First-principles data

formula	case	theory	remark	distance from Al to its nearest bonded Ru neighbour [angstrom]	longest Al–Ru bond length [angstrom]	length of the shortest aluminum–aluminum bond [angstrom]	Al-Al bond length (max) [angstrom]	Al–C bond length to the adsorbate [angstrom]	Al–S bond length to the adsorbate [angstrom]
clean (110) surface of RuAl	surface Al atom (bonded to 6 Ru and 3 Al, and to C and S of the adsorbate; 0.2 Å below the adsorbate-free surface's top heavy atom) beside reacted thiophene (rearranged), coverage = 1.00/nm2	r2SCAN+rVV10	other products may be lower	2.41	2.63	2.80	2.94	2.12	2.37